{"formula": "Fe3(SO4)4·2H2O", "sg": "P21/c, monoclinic", "xc": "r2SCAN+U", "C46 [GPa]": 3.0}
{"formula": "ZnFeSiO4", "sg": "Cmcm, orthorhombic", "xc": "r2SCAN+U", "C44 [GPa]": 68.7, "C55 [GPa]": 33.6, "C66 [GPa]": 51.7}